zinc-blende GaP (F-43m), F on P's site, charge +2, F relaxed off the site, no free-carrier scattering, 1e20 defects/cm³ by HSE06 (partly with r2SCAN force constants) + T-matrix and Boltzmann transport (remark: the same calculation in r2SCAN missed its lab check on dopants that give free carriers) → mean phonon-defect scattering rate at 0.5 THz (mass perturbation only) 0.00026 ns⁻¹, mean phonon-defect scattering rate at 1 THz (mass perturbation only) 0.0043 ns⁻¹, mean phonon-defect scattering rate at 1.5 THz (mass perturbation only) 0.024 ns⁻¹, mean phonon-defect scattering rate at 2 THz (mass perturbation only) 0.095 ns⁻¹, mean phonon-defect scattering rate at 3 THz (mass perturbation only) 0.93 ns⁻¹
4H-SiC (P63mc), Ga on Si's site, 4H polytype, hexagonal (h) Si site, charge -1, no free-carrier scattering, 1e20 defects/cm³ by r2SCAN + T-matrix and Boltzmann transport (remark: this method missed its lab check on dopants that give free carriers) → mean phonon-defect scattering rate at 2 THz (mass perturbation only) 0.18 ns⁻¹, mean phonon-defect scattering rate at 3 THz (mass perturbation only) 1.1 ns⁻¹, mean phonon-defect scattering rate at 4 THz (mass perturbation only) 4.8 ns⁻¹, mean phonon-defect scattering rate at 6 THz (mass perturbation only) 83 ns⁻¹, mean phonon-defect scattering rate at 8 THz (mass perturbation only) 130 ns⁻¹, mean phonon-defect scattering rate at 12 THz (mass perturbation only) 55 ns⁻¹
hexagonal GaN, substitutional Sb on the Ga site, charge +2, no free-carrier scattering, 1e20 defects/cm³ by r2SCAN + T-matrix and Boltzmann transport (remark: this method missed its lab check on dopants that give free carriers) → mean phonon-defect scattering rate at 1 THz (mass perturbation only) 0.027 ns⁻¹, mean phonon-defect scattering rate at 1.5 THz (mass perturbation only) 0.15 ns⁻¹, mean phonon-defect scattering rate at 2 THz (mass perturbation only) 0.58 ns⁻¹, mean phonon-defect scattering rate at 3 THz (mass perturbation only) 5.7 ns⁻¹, mean phonon-defect scattering rate at 4 THz (mass perturbation only) 45 ns⁻¹, mean phonon-defect scattering rate at 6 THz (mass perturbation only) 22 ns⁻¹
monoclinic HfO2 (P21/c), substitutional Sn on the Hf site, neutral, 1e20 defects/cm³ by r2SCAN + T-matrix and Boltzmann transport (remark: this method missed its lab check; the host's anharmonic force constants fit less well than usual) → mean phonon-defect scattering rate at 1.5 THz (mass perturbation only) 0.13 ns⁻¹, mean phonon-defect scattering rate at 2 THz (mass perturbation only) 0.47 ns⁻¹, mean phonon-defect scattering rate at 3 THz (mass perturbation only) 3.5 ns⁻¹, mean phonon-defect scattering rate at 4 THz (mass perturbation only) 15 ns⁻¹, mean phonon-defect scattering rate at 6 THz (mass perturbation only) 24 ns⁻¹, mean phonon-defect scattering rate at 8 THz (mass perturbation only) 31 ns⁻¹
BN (F-43m), Mg on B's site, charge -1, no free-carrier scattering, 1e20 defects/cm³ by PBEsol (partly with r2SCAN force constants) + T-matrix and Boltzmann transport (remark: the same calculation in r2SCAN missed its lab check on dopants that give free carriers) → mean phonon-defect scattering rate at 3 THz (mass perturbation only) 0.028 ns⁻¹, mean phonon-defect scattering rate at 4 THz (mass perturbation only) 0.096 ns⁻¹, mean phonon-defect scattering rate at 6 THz (mass perturbation only) 0.60 ns⁻¹, mean phonon-defect scattering rate at 8 THz (mass perturbation only) 2.6 ns⁻¹, mean phonon-defect scattering rate at 12 THz (mass perturbation only) 35 ns⁻¹, mean phonon-defect scattering rate at 16 THz (mass perturbation only) 63 ns⁻¹
wurtzite AlN (P63mc), substitutional Ge on the Al site, charge -1, no free-carrier scattering, 1e20 defects/cm³ by PBEsol (partly with r2SCAN force constants) + T-matrix and Boltzmann transport (remark: the same calculation in r2SCAN missed its lab check on dopants that give free carriers) → mean phonon-defect scattering rate at 2 THz (mass perturbation only) 0.46 ns⁻¹, mean phonon-defect scattering rate at 3 THz (mass perturbation only) 3.2 ns⁻¹, mean phonon-defect scattering rate at 4 THz (mass perturbation only) 17 ns⁻¹, mean phonon-defect scattering rate at 6 THz (mass perturbation only) 150 ns⁻¹, mean phonon-defect scattering rate at 8 THz (mass perturbation only) 59 ns⁻¹, mean phonon-defect scattering rate at 12 THz (mass perturbation only) 50 ns⁻¹
bixbyite In2O3 (Ia-3), substitutional Ge on the In site, S6-symmetric In site, charge +1, no free-carrier scattering, 1e20 defects/cm³ by r2SCAN + T-matrix and Boltzmann transport (remark: this method missed its lab check on dopants that give free carriers) → mean phonon-defect scattering rate at 0.5 THz (mass perturbation only) 0.0021 ns⁻¹, mean phonon-defect scattering rate at 1 THz (mass perturbation only) 0.033 ns⁻¹, mean phonon-defect scattering rate at 1.5 THz (mass perturbation only) 0.17 ns⁻¹, mean phonon-defect scattering rate at 2 THz (mass perturbation only) 0.60 ns⁻¹, mean phonon-defect scattering rate at 3 THz (mass perturbation only) 6.7 ns⁻¹, mean phonon-defect scattering rate at 4 THz (mass perturbation only) 15 ns⁻¹
bromellite (BeO), substitutional In on the Be site, charge -1, no free-carrier scattering, 1e20 defects/cm³ by PBEsol (partly with r2SCAN force constants) + T-matrix and Boltzmann transport (remark: the same calculation in r2SCAN missed its lab check on dopants that give free carriers; from a small supercell, whose images affect the defect strongly) → mean phonon-defect scattering rate at 3 THz (mass perturbation only) 23 ns⁻¹, mean phonon-defect scattering rate at 4 THz (mass perturbation only) 340 ns⁻¹, mean phonon-defect scattering rate at 6 THz (mass perturbation only) 140 ns⁻¹, mean phonon-defect scattering rate at 8 THz (mass perturbation only) 57 ns⁻¹, mean phonon-defect scattering rate at 12 THz (mass perturbation only) 55 ns⁻¹, mean phonon-defect scattering rate at 16 THz (mass perturbation only) 69 ns⁻¹